DFT results

Q: What does r2SCAN+rVV10 give for Ti2SbSe2 (R-3m)?
A: The single-layer thickness (outermost atoms, center to center) is 6.60 Å, the layer strain upon isolation from the bulk is 0.0 %, the d_interlayer (bulk) is 9.62 Å and the minimum interlayer atom–atom distance is 3.71 Å.

Q: What does r2SCAN give for the tetragonal strontium magnesium tungstate (001) surface (outermost layer half a plane of Sr2O2, subsurface MgWO4)?
A: The E − E_VBM of occupied surface states is 0.17 eV, the E_CBM − E_SS (lowest unoccupied surface state) is 0.17 eV and the azimuthally averaged tensile surface stress is 1.2 N/m.